Formula  Symmetry  System  Functional  Calculated E<sub>gap</sub> [eV]
rhombohedral In<sub>6</sub>WO<sub>12</sub>  #148  +1.2% uniaxial strain along [0001]  HSE06@PBE  3.51
MnSn  C2/m  -  HSE  0.00